FrNaLiP in Pmn2_1 by LDA (VWN) (remark: doubtful: it includes the strain energy of another functional's geometry) -> energy of mixing from FrNa2P and FrLi2P in the Pmmn structure 50.12 meV/atom
Fr2NaLi3P2 in Pm by HSE -> energy of mixing from FrNa2P and FrLi2P in the Pmmn structure 30.09 meV/atom